Simulation summary

We ran DFT (HSE06) on Ni6MnFe2Si3O16 (space group R3m) (start: HSE06) and found that its HSE06 starting-point band gap for G0W0 is 2.03 eV.